{"formula": "PdCuAg3Au3", "sg": "C2", "xc": "EAM (force field)", "PdCuAu6–PdCuAg6 mixing energy (I4/mmm endmembers as reference) [meV per atom]": 0.355}